First-principles data

* rhombohedral ScMn2SbO6 (R3): r2SCAN+rVV10 net magnetization 0.00 μB/atom
* CaEu(CO3)2 (Pmn21): r²SCAN (remark: the magnetic order is undecided) net magnetization 0.70 μB/atom